When LuPtAl intermetallic in Pnma is calculated with PBEsol, the density of states within about 0.4 eV of the Fermi energy is 0.461 states/eV per atom.
We ran r2SCAN on Au-site Cu (Cu_{Au}) in WPt₆Au intermetallic in P4/mmm (1/4 substitution) and found that its substitutional energy is -0.4 eV.
We ran LAK on a neutral O vacancy (next to 3 Pd) in a sheet of Pd2GeO6 (27-atom cell) (remark: doubtful) and found that its electron affinity (EA) is 6.9 eV.
When a neutral Se-on-Te antisite (site 3 of 3) in MgZn3SeTe3 in R3m (32-atom cell) is calculated with mBJ, the theoretical largest E_g near the Fermi energy is 2.332 eV and the theoretical energy gap between occupied and unoccupied states is 2.332 eV.
We ran rVV10 on a sheet of MoReS₃Te in Pm (thickness of 2 layers) (remark: doubtful) and found that its work function is 4.0 eV.
When WV2O5N in Cmm2 (close pair) is calculated with HSEsol (remark: doubtful: it includes the strain energy of another functional's geometry), the pairwise interaction energy ΔE_int (positive = repulsive) is 0.035 eV.
When NiZnGeO₄ in Cmcm is calculated with PBEsol+DMFT (remark: not the ground state), the largest persistent d-electron local moment in the paramagnet is 1.885 μ_B and the largest equal-time local magnetic moment of any d shell is 1.915 μ_B.
When the (001) surface of pyrite-type GeN2 in Pa-3 (4.7 Å film) is calculated with N12, the theoretical band gap is 1.3 eV.